Computed values

Pb2NbO4 (I4/mmm, no. 139) was studied in r²SCAN (remark: doubtful: two programs disagree under PBEsol), where its c equals 13.18 Å. Within GGA-PBEsol, LaRu2BGe2 (P4/mmm, no. 123) is found to have a bulk elastic modulus of 164 GPa. Cd2MnO3 (P63mc) was studied in GGA-PBEsol (remark: not the ground state; without LO-TO splitting), where its top zone-centre optical mode equals 486 cm^-1. Within GGA-PBEsol, Pd3FeCu2 (P4/mmm, no. 123) is found to have an E_form of -0.1 eV atom⁻¹.